Relaxed structures from a DFT study of the reaction RuO4 → RuO3* + O* (dissociative adsorption) on bare Ir(111)

They can include metastable forms and reference structures, such as a clean host or a free molecule. Learned potentials proposed many of the starting structures, and made any amorphous part.

A slab (Ir64O4Ru), relaxed in r2SCAN+rVV10 with the first 32 atoms held:
69
Lattice="10.8437 0 0 -5.4218 9.3909 0 0 0 25" pbc="T T F"
Ir 0 1.565 6
Ir 2.711 1.565 6
Ir 5.422 1.565 6
Ir 8.133 1.565 6
Ir -1.355 3.913 6
Ir 1.355 3.913 6
Ir 4.066 3.913 6
Ir 6.777 3.913 6
Ir -2.711 6.261 6
Ir 0 6.261 6
Ir 2.711 6.261 6
Ir 5.422 6.261 6
Ir -4.066 8.608 6
Ir -1.355 8.608 6
Ir 1.355 8.608 6
Ir 4.066 8.608 6
Ir 1.355 0.783 8.213
Ir 4.066 0.783 8.213
Ir 6.777 0.783 8.213
Ir 9.488 0.783 8.213
Ir 0 3.13 8.213
Ir 2.711 3.13 8.213
Ir 5.422 3.13 8.213
Ir 8.133 3.13 8.213
Ir -1.356 5.478 8.213
Ir 1.355 5.478 8.213
Ir 4.066 5.478 8.213
Ir 6.777 5.478 8.213
Ir -2.711 7.826 8.213
Ir 0 7.826 8.213
Ir 2.711 7.826 8.213
Ir 5.422 7.826 8.213
Ir 0 0.002 10.386
Ir 2.707 0.028 10.409
Ir -1.355 2.35 10.383
Ir 4.051 2.341 10.411
Ir 6.772 2.347 10.38
Ir 1.365 2.359 10.443
Ir 0.012 4.69 10.406
Ir 2.708 4.693 10.429
Ir 5.41 4.695 10.388
Ir 8.129 4.699 10.379
Ir -1.35 7.048 10.378
Ir 1.379 7.026 10.42
Ir 4.039 7.029 10.419
Ir 6.767 7.049 10.378
Ir 0 9.388 10.387
Ir 2.708 9.389 10.387
Ir -0.045 1.527 12.563
Ir 5.469 1.545 12.56
Ir 8.134 1.569 12.566
Ir -1.398 3.918 12.554
Ir 1.264 3.899 12.633
Ir 4.135 3.911 12.589
Ir 6.785 3.916 12.557
Ir -2.709 6.269 12.56
Ir -0.044 6.29 12.555
Ir 5.471 6.278 12.553
Ir -4.069 8.607 12.56
Ir -1.354 8.603 12.56
Ir 1.357 8.616 12.567
Ir 4.065 8.622 12.568
Ir 2.734 1.562 12.685
Ir 2.733 6.275 12.684
O 2.936 2.038 14.518
O 2.928 5.785 14.503
O 1.173 3.919 14.573
Ru 3.022 3.908 14.899
O 3.938 3.929 16.294

A slab (Ir64O4Ru), relaxed in r2SCAN+rVV10 with the first 32 atoms held:
69
Lattice="10.8437 0 0 -5.4218 9.3909 0 0 0 25" pbc="T T F"
Ir 0 1.565 6
Ir 2.711 1.565 6
Ir 5.422 1.565 6
Ir 8.133 1.565 6
Ir -1.355 3.913 6
Ir 1.355 3.913 6
Ir 4.066 3.913 6
Ir 6.777 3.913 6
Ir -2.711 6.261 6
Ir 0 6.261 6
Ir 2.711 6.261 6
Ir 5.422 6.261 6
Ir -4.066 8.608 6
Ir -1.355 8.608 6
Ir 1.355 8.608 6
Ir 4.066 8.608 6
Ir 1.355 0.783 8.213
Ir 4.066 0.783 8.213
Ir 6.777 0.783 8.213
Ir 9.488 0.783 8.213
Ir 0 3.13 8.213
Ir 2.711 3.13 8.213
Ir 5.422 3.13 8.213
Ir 8.133 3.13 8.213
Ir -1.356 5.478 8.213
Ir 1.355 5.478 8.213
Ir 4.066 5.478 8.213
Ir 6.777 5.478 8.213
Ir -2.711 7.826 8.213
Ir 0 7.826 8.213
Ir 2.711 7.826 8.213
Ir 5.422 7.826 8.213
Ir -0.003 0.011 10.376
Ir 2.709 0.001 10.382
Ir 5.419 0 10.388
Ir 8.13 0.001 10.382
Ir -1.353 2.373 10.417
Ir 1.347 2.372 10.416
Ir 4.062 2.351 10.387
Ir 6.776 2.35 10.388
Ir -2.69 4.69 10.417
Ir -0.001 4.696 10.432
Ir 2.686 4.691 10.416
Ir 5.42 4.697 10.382
Ir -4.062 7.04 10.375
Ir -1.34 7.028 10.417
Ir 1.335 7.028 10.417
Ir 4.055 7.04 10.376
Ir -0.001 1.518 12.555
Ir 2.727 1.541 12.56
Ir 8.117 1.54 12.56
Ir 5.421 1.565 12.568
Ir -1.402 3.886 12.647
Ir 4.095 3.911 12.559
Ir 6.749 3.913 12.559
Ir -2.754 6.285 12.555
Ir 0 6.315 12.647
Ir 2.752 6.285 12.555
Ir 5.422 6.267 12.562
Ir -4.071 8.605 12.561
Ir -1.37 8.633 12.559
Ir 1.369 8.634 12.56
Ir 4.072 8.605 12.562
Ir 1.406 3.884 12.651
O -1.422 3.87 14.604
O 1.424 3.876 14.608
O 0.005 6.34 14.605
Ru -0.001 4.697 15.403
O -0.007 4.699 17.07

A slab (Ir64O4Ru), relaxed in r2SCAN+rVV10 with the first 32 atoms held:
69
Lattice="10.8437 0 0 -5.4218 9.3909 0 0 0 25" pbc="T T F"
Ir 0 1.565 6
Ir 2.711 1.565 6
Ir 5.422 1.565 6
Ir 8.133 1.565 6
Ir -1.355 3.913 6
Ir 1.355 3.913 6
Ir 4.066 3.913 6
Ir 6.777 3.913 6
Ir -2.711 6.261 6
Ir 0 6.261 6
Ir 2.711 6.261 6
Ir 5.422 6.261 6
Ir -4.066 8.608 6
Ir -1.355 8.608 6
Ir 1.355 8.608 6
Ir 4.066 8.608 6
Ir 1.355 0.783 8.213
Ir 4.066 0.783 8.213
Ir 6.777 0.783 8.213
Ir 9.488 0.783 8.213
Ir 0 3.13 8.213
Ir 2.711 3.13 8.213
Ir 5.422 3.13 8.213
Ir 8.133 3.13 8.213
Ir -1.356 5.478 8.213
Ir 1.355 5.478 8.213
Ir 4.066 5.478 8.213
Ir 6.777 5.478 8.213
Ir -2.711 7.826 8.213
Ir 0 7.826 8.213
Ir 2.711 7.826 8.213
Ir 5.422 7.826 8.213
Ir 0 0.02 10.399
Ir 2.715 0.004 10.381
Ir 6.776 2.348 10.382
Ir -1.355 2.352 10.373
Ir 1.353 2.36 10.394
Ir 4.062 2.354 10.38
Ir -2.695 4.688 10.399
Ir 0.002 4.696 10.42
Ir 2.69 4.697 10.443
Ir 5.415 4.699 10.383
Ir -4.062 7.046 10.377
Ir -1.33 7.033 10.415
Ir 1.354 7.027 10.433
Ir 4.049 7.035 10.404
Ir 0.001 9.387 10.379
Ir 2.706 9.39 10.385
Ir -0.002 1.521 12.62
Ir 2.761 1.538 12.563
Ir 8.088 1.539 12.561
Ir 5.422 1.574 12.565
Ir -1.43 3.905 12.621
Ir 4.104 3.892 12.566
Ir 6.786 3.918 12.558
Ir -2.724 6.259 12.554
Ir 2.787 6.309 12.634
Ir 5.466 6.265 12.554
Ir -4.062 8.621 12.554
Ir -1.362 8.625 12.561
Ir 1.351 8.648 12.559
Ir 4.091 8.643 12.552
Ir 1.42 3.881 12.712
Ir -0.036 6.31 12.667
O -0.09 3.084 13.889
O 0.025 6.048 14.633
O 2.866 6.376 14.615
Ru 1.572 5.148 14.941
O 1.789 3.974 16.101

A slab (Ir64O4Ru), relaxed in r2SCAN+rVV10 with the first 32 atoms held:
69
Lattice="10.8437 0 0 -5.4218 9.3909 0 0 0 25" pbc="T T F"
Ir 0 1.565 6
Ir 2.711 1.565 6
Ir 5.422 1.565 6
Ir 8.133 1.565 6
Ir -1.356 3.913 6
Ir 1.356 3.913 6
Ir 4.066 3.913 6
Ir 6.777 3.913 6
Ir -2.711 6.261 6
Ir 0 6.261 6
Ir 2.711 6.261 6
Ir 5.422 6.261 6
Ir -4.066 8.608 6
Ir -1.356 8.608 6
Ir 1.356 8.608 6
Ir 4.066 8.608 6
Ir 1.356 0.783 8.214
Ir 4.066 0.783 8.214
Ir 6.777 0.783 8.214
Ir 9.488 0.783 8.214
Ir 0 3.13 8.214
Ir 2.711 3.13 8.214
Ir 5.422 3.13 8.214
Ir 8.133 3.13 8.214
Ir -1.356 5.478 8.214
Ir 1.356 5.478 8.214
Ir 4.066 5.478 8.214
Ir 6.777 5.478 8.214
Ir -2.711 7.826 8.214
Ir 0 7.826 8.214
Ir 2.711 7.826 8.214
Ir 5.422 7.826 8.214
Ir 2.708 0.011 10.377
Ir 5.42 0.001 10.382
Ir 8.13 0 10.388
Ir 10.841 0.002 10.383
Ir -1.356 2.35 10.388
Ir 1.358 2.373 10.417
Ir 4.058 2.372 10.417
Ir 6.773 2.351 10.387
Ir 0.021 4.69 10.418
Ir 2.71 4.696 10.433
Ir 5.397 4.691 10.416
Ir 8.131 4.697 10.382
Ir -1.351 7.041 10.375
Ir 1.371 7.028 10.418
Ir 4.046 7.028 10.417
Ir 6.766 7.041 10.376
Ir -0.016 1.54 12.56
Ir 2.71 1.518 12.555
Ir 5.437 1.541 12.56
Ir 8.132 1.566 12.569
Ir -1.384 3.913 12.56
Ir 1.309 3.886 12.647
Ir 6.806 3.912 12.56
Ir -2.711 6.267 12.562
Ir -0.043 6.285 12.555
Ir 2.711 6.315 12.647
Ir 5.462 6.285 12.555
Ir -4.061 8.605 12.562
Ir -1.36 8.605 12.562
Ir 1.341 8.633 12.56
Ir 4.08 8.634 12.56
Ir 4.117 3.884 12.651
O 1.29 3.872 14.604
O 4.133 3.877 14.608
O 2.716 6.339 14.605
Ru 2.71 4.697 15.406
O 2.702 4.698 17.074

A slab (Ir64O4Ru), relaxed in r2SCAN+rVV10 with the first 32 atoms held:
69
Lattice="10.8437 0 0 -5.4218 9.3909 0 0 0 25" pbc="T T F"
Ir 0 1.565 6
Ir 2.711 1.565 6
Ir 5.422 1.565 6
Ir 8.133 1.565 6
Ir -1.355 3.913 6
Ir 1.355 3.913 6
Ir 4.066 3.913 6
Ir 6.777 3.913 6
Ir -2.711 6.261 6
Ir 0 6.261 6
Ir 2.711 6.261 6
Ir 5.422 6.261 6
Ir -4.066 8.608 6
Ir -1.355 8.608 6
Ir 1.355 8.608 6
Ir 4.066 8.608 6
Ir 1.355 0.783 8.213
Ir 4.066 0.783 8.213
Ir 6.777 0.783 8.213
Ir 9.488 0.783 8.213
Ir 0 3.13 8.213
Ir 2.711 3.13 8.213
Ir 5.422 3.13 8.213
Ir 8.133 3.13 8.213
Ir -1.356 5.478 8.213
Ir 1.355 5.478 8.213
Ir 4.066 5.478 8.213
Ir 6.777 5.478 8.213
Ir -2.711 7.826 8.213
Ir 0 7.826 8.213
Ir 2.711 7.826 8.213
Ir 5.422 7.826 8.213
Ir 2.707 0.009 10.372
Ir 5.418 -0.001 10.373
Ir 8.13 -0.001 10.383
Ir 10.842 0.001 10.386
Ir 6.759 2.338 10.401
Ir -1.356 2.352 10.383
Ir 1.37 2.355 10.417
Ir 4.064 2.36 10.403
Ir 0.011 4.69 10.398
Ir 2.72 4.698 10.435
Ir 5.403 4.689 10.409
Ir 8.132 4.692 10.385
Ir 1.368 7.035 10.41
Ir 4.05 7.032 10.408
Ir 6.765 7.04 10.383
Ir -1.355 7.059 10.397
Ir 2.672 1.529 12.612
Ir -0.002 1.558 12.561
Ir 5.468 1.555 12.629
Ir 8.128 1.568 12.56
Ir -1.363 3.912 12.563
Ir 1.302 3.882 12.635
Ir 4.119 3.908 12.65
Ir 6.796 3.904 12.556
Ir -2.713 6.267 12.559
Ir -0.044 6.277 12.551
Ir 2.698 6.318 12.643
Ir 5.448 6.267 12.559
Ir -4.109 8.574 12.563
Ir -1.361 8.572 12.636
Ir 1.387 8.615 12.558
Ir 4.072 8.631 12.562
O 4.067 0.776 13.893
O 3.929 3.765 14.614
O 2.484 6.192 14.614
Ru 2.259 4.413 14.9
O 1.221 3.817 16.06

A slab (Ir64O4Ru), relaxed in r2SCAN+rVV10 with the first 32 atoms held:
69
Lattice="10.8437 0 0 -5.4218 9.3909 0 0 0 25" pbc="T T F"
Ir 0 1.565 6
Ir 2.711 1.565 6
Ir 5.422 1.565 6
Ir 8.133 1.565 6
Ir -1.355 3.913 6
Ir 1.355 3.913 6
Ir 4.066 3.913 6
Ir 6.777 3.913 6
Ir -2.711 6.261 6
Ir 0 6.261 6
Ir 2.711 6.261 6
Ir 5.422 6.261 6
Ir -4.066 8.608 6
Ir -1.355 8.608 6
Ir 1.355 8.608 6
Ir 4.066 8.608 6
Ir 1.355 0.783 8.213
Ir 4.066 0.783 8.213
Ir 6.777 0.783 8.213
Ir 9.488 0.783 8.213
Ir 0 3.13 8.213
Ir 2.711 3.13 8.213
Ir 5.422 3.13 8.213
Ir 8.133 3.13 8.213
Ir -1.356 5.478 8.213
Ir 1.355 5.478 8.213
Ir 4.066 5.478 8.213
Ir 6.777 5.478 8.213
Ir -2.711 7.826 8.213
Ir 0 7.826 8.213
Ir 2.711 7.826 8.213
Ir 5.422 7.826 8.213
Ir -0.001 0.005 10.389
Ir 2.709 0.005 10.379
Ir 5.419 0.001 10.379
Ir 8.133 0.005 10.382
Ir 1.362 2.338 10.442
Ir 4.059 2.345 10.381
Ir 6.764 2.339 10.403
Ir -1.349 2.352 10.419
Ir -2.688 4.684 10.408
Ir -0.004 4.676 10.433
Ir 2.685 4.683 10.411
Ir 5.417 4.697 10.376
Ir -4.069 7.046 10.382
Ir 1.351 7.04 10.385
Ir 4.062 7.044 10.379
Ir -1.355 7.059 10.403
Ir 0.005 1.52 12.621
Ir 2.732 1.542 12.612
Ir 8.093 1.532 12.559
Ir 5.451 1.578 12.644
Ir -1.412 3.939 12.638
Ir 1.413 3.934 12.634
Ir 6.746 3.914 12.552
Ir 4.097 3.967 12.556
Ir -2.718 6.287 12.558
Ir -0.001 6.301 12.56
Ir 2.721 6.277 12.561
Ir 5.431 6.259 12.562
Ir -4.107 8.578 12.561
Ir -1.35 8.575 12.642
Ir 1.398 8.579 12.566
Ir 4.066 8.607 12.561
O 4.086 0.768 13.916
O -1.436 3.687 14.612
O 1.419 3.698 14.612
Ru -0.006 2.611 14.893
O 0.003 1.408 16.047

A slab (Ir64O4Ru), relaxed in r2SCAN+rVV10 with the first 32 atoms held:
69
Lattice="10.8437 0 0 -5.4218 9.3909 0 0 0 25" pbc="T T F"
Ir 0 1.565 6
Ir 2.711 1.565 6
Ir 5.422 1.565 6
Ir 8.133 1.565 6
Ir -1.356 3.913 6
Ir 1.356 3.913 6
Ir 4.066 3.913 6
Ir 6.777 3.913 6
Ir -2.711 6.261 6
Ir 0 6.261 6
Ir 2.711 6.261 6
Ir 5.422 6.261 6
Ir -4.066 8.608 6
Ir -1.356 8.608 6
Ir 1.356 8.608 6
Ir 4.066 8.608 6
Ir 1.356 0.783 8.214
Ir 4.066 0.783 8.214
Ir 6.777 0.783 8.214
Ir 9.488 0.783 8.214
Ir 0 3.13 8.214
Ir 2.711 3.13 8.214
Ir 5.422 3.13 8.214
Ir 8.133 3.13 8.214
Ir -1.356 5.478 8.214
Ir 1.356 5.478 8.214
Ir 4.066 5.478 8.214
Ir 6.777 5.478 8.214
Ir -2.711 7.826 8.214
Ir 0 7.826 8.214
Ir 2.711 7.826 8.214
Ir 5.422 7.826 8.214
Ir 0.001 0 10.375
Ir 2.71 0.008 10.373
Ir 5.42 0.001 10.384
Ir 8.132 0 10.385
Ir -1.342 2.338 10.403
Ir 1.355 2.361 10.403
Ir 4.047 2.355 10.417
Ir 6.773 2.351 10.383
Ir 0.015 4.689 10.411
Ir 2.701 4.698 10.435
Ir 5.408 4.69 10.398
Ir 8.131 4.694 10.385
Ir -1.348 7.041 10.382
Ir 1.366 7.032 10.408
Ir 4.05 7.034 10.41
Ir -4.074 7.059 10.398
Ir 2.753 1.529 12.617
Ir -0.042 1.551 12.626
Ir 5.424 1.557 12.561
Ir 8.137 1.57 12.56
Ir -1.375 3.906 12.556
Ir 1.305 3.908 12.649
Ir 4.121 3.882 12.636
Ir 6.787 3.911 12.563
Ir -2.708 6.267 12.559
Ir -0.026 6.267 12.558
Ir 2.724 6.318 12.644
Ir 5.466 6.278 12.552
Ir -4.06 8.573 12.636
Ir -1.31 8.576 12.564
Ir 1.35 8.63 12.562
Ir 4.035 8.615 12.559
O 1.357 0.775 13.895
O 1.483 3.767 14.615
O 2.939 6.189 14.615
Ru 3.155 4.409 14.901
O 4.189 3.812 16.063
